Crystal & Space group & System & Theory & Surface energy [J/m²] \\
\hline
Tl4TiO4 & I-4 & (112) surface & r2SCAN+rVV10 & 0.40 \\
TiAlLaCaO$_6$ & Pc & (10$\bar{1}$) slab & DFT (r2SCAN) & 1.52 \\